polar orthorhombic (Pca21) ZrO2 with Ti on 12.5% of the cation sites, (001) film at -2% biaxial strain, one quasi-random Zr28Ti4O64 cell, lowest unconstrained path found for polarization reversal in 32 formula units by HSE06 on r²SCAN+rVV10 geometries (remark: not checked against measurements; the path passes a structure below both polar states) => polarization reversal barrier 24.7 meV per formula unit
polar orthorhombic (Pca21) HfO2 with Sr on 3.12% of the cation sites and Ta on 6.25% of the cation sites, stress-free, one quasi-random Hf29Ta2SrO64 cell, lowest unconstrained path found for polarization reversal in 32 formula units by DFT-PBEsol (remark: not checked against measurements) => polarization reversal barrier 57.3 meV per formula unit
polar orthorhombic (Pca21) Hf0.5Zr0.5O2, (011) film at -1% biaxial strain, one quasi-random Hf16Zr16O64 cell, lowest unconstrained path found for polarization reversal in 32 formula units by r²SCAN+rVV10 (remark: not checked against measurements) => polarization reversal barrier 34.6 meV per formula unit
polar orthorhombic (Pca21) ZrO2 with Er on 6.25% of the cation sites and compensating vacancies on 1.56% of the O sites, (111) film at 0% biaxial strain, one quasi-random Zr30Er2O63 cell, uniform polarization reversal through the tetragonal structure by HSE06 on r²SCAN+rVV10 geometries (remark: not checked against measurements) => polarization reversal barrier 31.8 meV per formula unit
Ca/Si co-substituted wurtzite Al0.75Sc0.25N with cation-site fractions of 2.08% Ca and 2.08% Si, stress-free, one quasi-random Al34Sc12SiCaN48 cell, uniform polarization reversal through the layered hexagonal structure by DFT-PBEsol (remark: not checked against measurements) => polarization reversal barrier 97.2 meV per formula unit, reaction energy of polarization switching, E_final − E_initial, without dopant rearrangement 10.5 meV per formula unit, spontaneous polarization P_s (half the switched charge along c) 116.0 μC/cm2
polar orthorhombic (Pca21) ZrO2 with Ba on 6.25% of the cation sites and compensating vacancies on 3.12% of the O sites, (001) film at -2% biaxial strain, one quasi-random Zr30Ba2O62 cell, lowest unconstrained path found for polarization reversal in 32 formula units by r²SCAN+rVV10 (remark: not checked against measurements; the path passes a structure below both polar states) => polarization reversal barrier 10.1 meV per formula unit
wurtzite ZnS doped with 33.3% Mg on the cation sites, stress-free, one quasi-random Zn32Mg16S48 cell, lowest unconstrained path found for polarization reversal in 48 formula units by DFT-PBEsol (remark: not checked against measurements) => polarization reversal barrier 67.5 meV per formula unit
Mg/Si co-substituted wurtzite GaN with cation-site fractions of 16.7% Mg and 16.7% Si, (0001) film at +2% biaxial strain, one quasi-random Ga32Mg8Si8N48 cell, lowest unconstrained path found for polarization reversal in 48 formula units by HSE06 on r²SCAN+rVV10 geometries (remark: not checked against measurements) => polarization reversal barrier 88.8 meV per formula unit
polar orthorhombic (Pca21) Hf0.5Zr0.5O2 with Ga on 12.5% of the cation sites and compensating vacancies on 3.12% of the O sites, (001) film at -2% biaxial strain, one quasi-random Hf14Zr14Ga4O62 cell, uniform polarization reversal with oxygen crossing the cation planes, through Pbcm by HSE06 on r²SCAN+rVV10 geometries (remark: not checked against measurements; includes an atom's hop to another site) => polarization reversal barrier 135.8 meV per formula unit
polar orthorhombic (Pca21) Hf0.5Zr0.5O2 with Y on 12.5% of the cation sites and compensating vacancies on 3.12% of the O sites, (111) film at +2% biaxial strain, one quasi-random Hf14Zr14Y4O62 cell, uniform polarization reversal with oxygen crossing the cation planes, through Pbcm by DFT-r2SCAN (remark: not checked against measurements; the polar phase is strongly distorted) => polarization reversal barrier 193.0 meV per formula unit, reaction energy of polarization switching, E_final − E_initial, without dopant rearrangement 18.3 meV per formula unit, spontaneous polarization P_s (half the switched charge along c) 74.8 μC/cm2
wurtzite AlN with Mg on 8.33% of the cation sites and Zr on 8.33% of the cation sites, (0001) film at +3% biaxial strain, one quasi-random Al40Mg4Zr4N48 cell, lowest unconstrained path found for polarization reversal in 48 formula units by DFT-PBEsol (remark: not checked against measurements) => polarization reversal barrier 60.4 meV per formula unit
wurtzite AlN co-doped with 12.5% Mg and 12.5% Zr on the cation sublattice, with the dopants restricted to every other basal plane, stress-free, Al36Mg6Zr6N48 cell, uniform polarization reversal through the layered hexagonal structure by r²SCAN+rVV10 (remark: not checked against measurements) => polarization reversal barrier 153.5 meV per formula unit, reaction energy of polarization switching, E_final − E_initial, without dopant rearrangement 0.0 meV per formula unit, spontaneous polarization P_s (half the switched charge along c) 122.8 μC/cm2
wurtzite Al0.67Sc0.33N doped with 16.7% Y on the cation sites, (0001) film at -3% biaxial strain, one quasi-random Al24Sc16Y8N48 cell, lowest unconstrained path found for polarization reversal in 48 formula units by DFT (LDA) (remark: not checked against measurements) => polarization reversal barrier 56.7 meV per formula unit
polar orthorhombic (Pca21) Hf0.5Zr0.5O2 with Gd on 12.5% of the cation sites and compensating vacancies on 3.12% of the O sites, (111) film at 0% biaxial strain, one quasi-random Hf14Zr14Gd4O62 cell, uniform polarization reversal with oxygen crossing the cation planes, through Pbcm by HSE06 on r²SCAN+rVV10 geometries (remark: not checked against measurements) => polarization reversal barrier 192.1 meV per formula unit
Zn/Ti co-substituted wurtzite GaN with cation-site fractions of 16.7% Zn and 16.7% Ti, (0001) film at -2% biaxial strain, one quasi-random Ga32Zn8Ti8N48 cell, lowest unconstrained path found for polarization reversal in 48 formula units by HSE06 on r²SCAN+rVV10 geometries (remark: not checked against measurements) => polarization reversal barrier 98.4 meV per formula unit
Zn/Zr co-substituted wurtzite AlN with cation-site fractions of 16.7% Zn and 16.7% Zr, (0001) film at 0% biaxial strain, one quasi-random Al32Zn8Zr8N48 cell, lowest unconstrained path found for polarization reversal in 48 formula units by DFT-r2SCAN (remark: not checked against measurements) => polarization reversal barrier 71.1 meV per formula unit
Zn/Hf co-substituted wurtzite Al0.67Sc0.33N with cation-site fractions of 2.08% Zn and 2.08% Hf, stress-free, one quasi-random Al30Sc16HfZnN48 cell, uniform polarization reversal through the layered hexagonal structure by HSE06 on r²SCAN+rVV10 geometries (remark: not checked against measurements) => polarization reversal barrier 71.3 meV per formula unit
In/Gd co-substituted wurtzite AlN with cation-site fractions of 12.5% In and 12.5% Gd, stress-free, one quasi-random Al36In6Gd6N48 cell, lowest unconstrained path found for polarization reversal in 48 formula units by HSE06 on r²SCAN+rVV10 geometries (remark: not checked against measurements) => polarization reversal barrier 67.0 meV per formula unit
wurtzite-type ZnO containing In at 12.5% of cation sites and charge-balancing cation vacancies at 6.25% of cation sites, stress-free, one quasi-random Zn39In6O48 cell, uniform polarization reversal through the layered hexagonal structure by DFT (LDA) (remark: not checked against measurements) => polarization reversal barrier 65.3 meV per formula unit, reaction energy of polarization switching, E_final − E_initial, without dopant rearrangement 7.3 meV per formula unit, spontaneous polarization P_s (half the switched charge along c) 69.4 μC/cm2
polar orthorhombic (Pca21) ZrO2 with Lu on 6.25% of the cation sites and compensating vacancies on 1.56% of the O sites, (111) film at -2% biaxial strain, one quasi-random Zr30Lu2O63 cell, uniform polarization reversal through the tetragonal structure by r²SCAN+rVV10 (remark: not checked against measurements; probably an upper bound) => polarization reversal barrier 25.4 meV per formula unit
Ba,W-codoped polar orthorhombic HfO2 (Pca2₁) with 6.25% Ba and 6.25% W on the cation sites, stress-free, one quasi-random Hf28Ba2W2O64 cell, uniform polarization reversal with oxygen crossing the cation planes, through Pbcm by DFT-r2SCAN (remark: not checked against measurements) => polarization reversal barrier 139.7 meV per formula unit, reaction energy of polarization switching, E_final − E_initial, without dopant rearrangement -1.4 meV per formula unit, spontaneous polarization P_s (half the switched charge along c) 78.8 μC/cm2
polar orthorhombic (Pca21) ZrO2 with Be on 3.12% of the cation sites and compensating vacancies on 1.56% of the O sites, (111) film at 0% biaxial strain, one quasi-random Zr31BeO63 cell, uniform polarization reversal with oxygen crossing the cation planes, through Pbcm by DFT-r2SCAN (remark: not checked against measurements) => polarization reversal barrier 156.3 meV per formula unit, reaction energy of polarization switching, E_final − E_initial, without dopant rearrangement 14.2 meV per formula unit, spontaneous polarization P_s (half the switched charge along c) 71.8 μC/cm2
wurtzite GaN with Ca on 8.33% of the cation sites and Zr on 8.33% of the cation sites, (0001) film at -2% biaxial strain, one quasi-random Ga40Ca4Zr4N48 cell, lowest unconstrained path found for polarization reversal in 48 formula units by HSE06 on r²SCAN+rVV10 geometries (remark: not checked against measurements) => polarization reversal barrier 95.0 meV per formula unit
polar Pca2₁ phase of HfO2 doped with N on 3.12% of anion sites and compensated by vacancies on 1.56% of O sites, (001) film at -2% biaxial strain, Hf32O61N2 cell, uniform polarization reversal with the polar and spacer layers swapping roles by DFT (LDA) (remark: not checked against measurements) => polarization reversal barrier 81.5 meV per formula unit, reaction energy of polarization switching, E_final − E_initial, without dopant rearrangement 41.0 meV per formula unit, spontaneous polarization P_s (half the switched charge along c) 59.7 μC/cm2
polar orthorhombic (Pca21) Hf0.5Zr0.5O2 with Ba on 3.12% of the cation sites and compensating vacancies on 1.56% of the O sites, (001) film at -1% biaxial strain, one quasi-random Zr16Hf15BaO63 cell, uniform polarization reversal with oxygen crossing the cation planes, through Pbcm by HSE06 on r²SCAN+rVV10 geometries (remark: not checked against measurements) => polarization reversal barrier 163.2 meV per formula unit
polar orthorhombic (Pca21) Hf0.5Zr0.5O2 with Ca on 6.25% of the cation sites and compensating vacancies on 3.12% of the O sites, (111) film at -2% biaxial strain, one quasi-random Hf15Zr15Ca2O62 cell, lowest unconstrained path found for polarization reversal in 32 formula units by HSE06 on r²SCAN+rVV10 geometries (remark: not checked against measurements) => polarization reversal barrier 17.5 meV per formula unit
polar orthorhombic (Pca21) ZrO2 with Mg on 6.25% of the cation sites and compensating vacancies on 3.12% of the O sites, (001) film at 0% biaxial strain, one quasi-random Zr30Mg2O62 cell, uniform polarization reversal with oxygen crossing the cation planes, through Pbcm by r²SCAN+rVV10 (remark: not checked against measurements; the polar phase is strongly distorted; includes an atom's hop to another site) => polarization reversal barrier 137.5 meV per formula unit, reaction energy of polarization switching, E_final − E_initial, without dopant rearrangement 20.7 meV per formula unit, spontaneous polarization P_s (half the switched charge along c) 74.3 μC/cm2
polar orthorhombic (Pca21) HfO2 with Er on 6.25% of the cation sites and compensating vacancies on 1.56% of the O sites, (001) film at 0% biaxial strain, one quasi-random Hf30Er2O63 cell, uniform polarization reversal with the polar and spacer layers swapping roles by HSE06 on r²SCAN+rVV10 geometries (remark: not checked against measurements) => polarization reversal barrier 61.4 meV per formula unit
wurtzite-type AlN containing Hf at 6.25% of cation sites and charge-balancing cation vacancies at 2.08% of cation sites, (0001) film at +1% biaxial strain, one quasi-random Al44Hf3N48 cell, lowest unconstrained path found for polarization reversal in 48 formula units by DFT (LDA) (remark: not checked against measurements) => polarization reversal barrier 77.7 meV per formula unit
Mg/Hf co-substituted wurtzite Al0.75Sc0.25N with cation-site fractions of 8.33% Mg and 8.33% Hf, stress-free, one quasi-random Al28Sc12Hf4Mg4N48 cell, uniform polarization reversal through the layered hexagonal structure by DFT (LDA) (remark: not checked against measurements) => polarization reversal barrier 21.8 meV per formula unit, reaction energy of polarization switching, E_final − E_initial, without dopant rearrangement 5.0 meV per formula unit, spontaneous polarization P_s (half the switched charge along c) 100.3 μC/cm2
O-deficient orthorhombic Pca2_1 ZrO2 with uncompensated vacancies on 1.56% of the O sites, (111) film at +2% biaxial strain, Zr32O63 cell, uniform polarization reversal with oxygen crossing the cation planes, through Pbcm by HSE06 on r²SCAN+rVV10 geometries (remark: not checked against measurements) => polarization reversal barrier 177.6 meV per formula unit
polar orthorhombic (Pca21) Hf0.5Zr0.5O2 with Sr on 3.12% of the cation sites and compensating vacancies on 1.56% of the O sites, (001) film at -3% biaxial strain, one quasi-random Zr16Hf15SrO63 cell, uniform polarization reversal with oxygen crossing the cation planes, through Pbcm by DFT (LDA) (remark: not checked against measurements) => polarization reversal barrier 114.7 meV per formula unit, reaction energy of polarization switching, E_final − E_initial, without dopant rearrangement 0.5 meV per formula unit, spontaneous polarization P_s (half the switched charge along c) 64.6 μC/cm2